{"compound": "ZrGeSi4N8", "space_group": "Pm", "method": "r²SCAN", "electron effective mass [m_0]": 0.83}
{"compound": "2H-molybdenum ditelluride", "space_group": "P63/mmc, no. 194", "system": "two-dimensional structure, 1 layer", "method": "LDA", "electron effective mass [m_0]": 0.58}
{"compound": "KRbMg4As2S2", "space_group": "C222", "method": "GGA-PBE", "electron effective mass [m_0]": 0.16}
{"compound": "tetragonal K2PdBr4 (potassium tetrabromopalladate(II))", "space_group": "P4/mmm, no. 123", "method": "rSCAN", "electron effective mass [m_0]": 0.74}
{"compound": "monoclinic HfSn2S5Se", "space_group": "Cm, no. 8", "method": "LDA", "remark": "doubtful: the gap is so narrow that the bands may be inverted", "electron effective mass [m_0]": 0.85}
{"compound": "tetragonal HfZrGe2O8", "space_group": "I-4m2, no. 119", "method": "RPBE", "electron effective mass [m_0]": 0.49}
{"compound": "LuAsO4", "space_group": "I41/amd", "method": "r²SCAN", "electron effective mass [m_0]": 0.43}
{"compound": "TiSn2S6", "space_group": "C2/m", "system": "sheet, 2 layers", "method": "LDA", "electron effective mass [m_0]": 0.59}
{"compound": "antimonselite (antimony selenide)", "method": "r2SCAN+D3(BJ)", "electron effective mass [m_0]": 0.45, "measured": "electron mass = 2.2 m_e"}
{"compound": "monoclinic Zr3S4Se2", "space_group": "C2/m, no. 12", "system": "two-dimensional structure, 2 layers", "method": "LDA", "remark": "doubtful", "electron effective mass [m_0]": 0.41}
{"compound": "triclinic B3C6PN2", "space_group": "P1, no. 1", "method": "r²SCAN", "electron effective mass [m_0]": 0.43}
{"compound": "hexagonal BN (boron nitride)", "space_group": "P-6m2, no. 187", "system": "two-dimensional structure, 1 layer", "method": "LDA", "electron effective mass [m_0]": 0.89}
{"compound": "cubic calcium magnesium rubidium fluoride CaMgRb2F6", "space_group": "Fm-3m, no. 225", "method": "LAK", "electron effective mass [m_0]": 0.48}
{"compound": "InAl2GaO6", "space_group": "R3", "method": "LDA", "electron effective mass [m_0]": 0.29}
{"compound": "GeBi2Te4", "space_group": "R3m", "method": "GGA-PBE", "remark": "doubtful", "electron effective mass [m_0]": 0.12}
{"compound": "monoclinic K6BiSbS8", "space_group": "Cm, no. 8", "method": "PBE+D3", "remark": "doubtful", "electron effective mass [m_0]": 0.73}